Simulation summary

DFT (r2SCAN) gives a Ga atom (bonded to 4 O; 3.77 Å from the defect) at an O vacancy (charge +2; the missing O was bonded to 2 In, 1 Ga and 1 Zn; nearest metals In at 2.0 Å, Zn at 2.0 Å, In at 2.4 Å, Ga at 2.6 Å and Ga at 3.6 Å) in amorphous oxide with a metal composition of In:Ga:Zn = 2:3:1 (remark: not checked against measurements; a learned potential made the glass; without the cell's charged background, about 0.2 eV higher per unit of positive charge; with the core hole its sign may differ) an initial-state contribution to the Ga 1s binding energy shift from the average over Ga atoms in the defect-free film of 0.18 eV and a Ga 1s binding energy shift without final-state effects, relative to the same atom in the absence of the defect of -0.17 eV. r²SCAN on r²SCAN+rVV10 geometries predicts that a Si atom (in C3H9Si; bonded to 3 C, and to 2 Cu of the surface) of the adsorbed product of the step SiMe3(NMe2) → SiMe3* + NMe2* on clean Cu(110) surface (adsorbed at an areal density of 0.93/nm²) (remark: the product may have lower forms) has a Bader effective charge of silicon in the ground state of 2.10 e, a Bader charge on Si in the core-hole state, including the charge of the hole of 1.19 e and a screening electrons gained by the adsorbate with the core hole (Bader count, which overstates charge transfer) of 0.89.